{"formula": "Ca and Ge co-doped wurtzite AlN (4.17% and 4.17% of cation sites, respectively)", "case": "stress-free, Al44Ca2Ge2N48 SQS supercell, one configuration", "xc": "HSE06 on r2SCAN+rVV10 geometries", "remark": "this method missed its lab check", "theoretical energy band gap (counting any defect levels) [eV]": 4.75}
{"formula": "zinc-blende gallium arsenide", "sg": "#216", "case": "arsenic-site oxygen next to gallium-site silicon, charge -1, spin 1/2, about Cs symmetry, nucleus: As with 4 Ga at 2.43 to 2.53 Å, 2.53 Å from the atom with the most spin, mean of 2 alike", "xc": "DD-PBE0 on HSE06 geometries", "remark": "this charge is never the stable one; the isotropic part lacks core polarization", "A_iso(⁷⁵As) [MHz]": 108, "axial hyperfine interaction parameter b for ⁷⁵As (where A∥ = a + 2b) [MHz]": 10.1}
{"formula": "CH2C(O)CCHCHC adsorbed on Pt(111)", "xc": "optB88-vdW//rev-vdW-DF2", "remark": "the same calculation in rev-vdW-DF2 missed its lab check", "formation energy relative to CH4(g), H2O(g) and H2(g) [eV]": 6.96}
{"formula": "cubic lanthanum oxide", "case": "oxygen-site sulfur", "xc": "r2SCAN with HSE06 band edges", "remark": "a further charge may be stable", "upper limit of the stable charge-state range [e]": 6, "lowest thermodynamically stable charge state [e]": -1}
{"formula": "LaCl3(10-10)", "case": "reaction LaH* + 2 Cl* → La vacancy + LaHCl2(g) at a top La atom (originally bonded to 8 Cl), 1.96 nm² cell", "xc": "ωB97M-V//r2SCAN+rVV10", "remark": "not checked against measurements", "energy change on desorption of the etch product [eV]": 5.51}
{"formula": "gas-phase reaction [Cd(OMe)2]2 → 2 Cd(OMe)2", "xc": "a collision-limit estimate on ωB97M-V//PBE0-D3(BJ)", "remark": "not checked against measurements", "log10 of the upper-bound first-order rate constant (s⁻¹) in the high-pressure limit at 200 °C": 1.1}
{"formula": "rutile SnO2", "sg": "P42/mnm", "case": "In on Sn's site, charge 0, spin 1/2, about Cs symmetry, nucleus: O with 2 Sn at 2.15 to 2.17 Å and 1 In at 2.29 Å, with the most spin", "xc": "HSE06", "atomic p spin population ρ_p (PAW sphere) [electrons]": 0.709}
{"formula": "adsorbed Re cluster of size n = 4 on Ag(111)", "case": "no chemical reaction with the support", "xc": "r2SCAN+rVV10", "remark": "this method missed its lab check", "ΔE(upright or heaped − flat-lying) [eV]": 0.93}